Computed values

| compound | system | method | remark | E(strained) − E(stress-free) [meV per formula unit] | mean biaxial stress (negative if compressive) [GPa] |
|---|---|---|---|---|---|
| Ruddlesden-Popper phase Ba4Zr3O10 | (001) thin film under 0% biaxial strain, SG Cmce | LDA | not checked against measurements; its symmetry isn't settled | 0.6 | 0.0 |
| Ruddlesden-Popper phase Sr4Hf3O10 | (001)-oriented film under 0% biaxial strain, space group P21/c | GGA-PBEsol | not checked against measurements; the Ruddlesden-Popper cell can't hold tilts that may lower it | 0.0 | 0.0 |